reaction Rh(EtCp)(cod)* → Rh(cyclo[C(CHCH3)CHCHCHCH])(cod)* + H* on Rh(111) precovered with 5.7 CO per nm², 1.57 nm² cell, cod: 1,5-cyclooctadiene | r2SCAN+rVV10//rev-vdW-DF2 (remark: the same calculation in rev-vdW-DF2 missed its lab check on clean surfaces' barriers; any barrier to entering the layer is left out; the slab's lower magnetic state isn't used) | transition-state energy referenced to the vapour-phase reactant -2.83 eV
clean Ag(111), ordered monolayer of the sulfonic acid C4H10O3S (R-SO3H → RSO3* + ½ H2, R = butyl), 3.97 molecules per nm², 2 per cell | optB88-vdW on rev-vdW-DF2 geometries (remark: not checked against measurements) | energy change per molecule on reaction of the gas with the uncoated surface (negative if energy is released) -1.38 eV
a-InGaZnO (In:Ga:Zn = 3:1:1), O atom (bonded to 4 In; 3.51 Å from the defect) at an O vacancy holding one H (charge -1; as H on metal; the missing O was bonded to 4 In; nearest metals In at 2.2 Å, In at 2.3 Å, In at 2.5 Å, In at 2.6 Å and Ga at 3.5 Å) | HSE06 on r2SCAN geometries (remark: such values missed their lab check; a learned potential made the glass; it may ionize in a larger cell; metals trap two of the electrons, and in HSE06 such forms are almost never as stable as charge +1) | C_Q(¹⁷O) 2.15 MHz
tetragonal (P42/nmc) Hf0.75Zr0.25O2 with Ge on 6.25% of the cation sites, stress-free, one quasi-random Hf23Zr7Ge2O64 cell | r2SCAN meta-GGA (remark: not checked against measurements) | shortest pseudocubic lattice parameter 5.058 Å | second-longest pseudocubic lattice parameter 5.063 Å | longest pseudocubic lattice parameter 5.221 Å